DFT results

compound & space group & theory & surface energy [J m⁻²] & work function [eV] \\
\hline
NbGeAs & P4/nmm & r²SCAN, for its lowest face & 0.98 & 5.21 \\
Zr2PSe2 & R-3m & r²SCAN+rVV10, for its lowest face & 0.19 & 5.46 \\